| Crystal | Symmetry | Case | Method | min. optical phonon freq. at Γ (imag. as negative) [cm-1] |
|---|---|---|---|---|
| TaPt2 | Immm | at 12 GPa | PBEsol | 119.3 |